Compound	Case	Theory	Remark	Core-level Sr 3d binding-energy shift (relative to Sr on Hf's site at charge -2) [eV]
m-HfO2	Sr–Li complex (Sr_{Hf}–Li_{i}), charge -1, atom: Sr with 7 O at 2.28 to 2.51 Å, part of the defect	HSE06 ΔSCF on r2SCAN geometries	such values missed their lab check, which had only other elements	0.31